Calculated properties

Within DFT (PBEsol), SrZnO2 (Cmcm) (on the lattice of BaZnO2) (remark: without LO-TO splitting) is found to have a highest zone-center phonon frequency of 575 cm-1.

Within PET-OMat-S (machine-learned potential), LuO8ScV2 (I-4) is found to have a volume of 11.2 Å³/atom.

Within PET-OMAD-S (machine-learned potential), Ag2HgS2Se2Sn (Fmm2) (+2.4% (001) biaxial strain) is found to have an energy relative to the unstrained cell of 3.453 meV/atom and a mean in-plane stress, positive in tension of 0.907 GPa.

AsMo3 (Pm-3n) was studied in HSE06 hybrid DFT, where its lowest optical phonon at the zone centre (negative if imaginary) equals 100.7 cm⁻¹.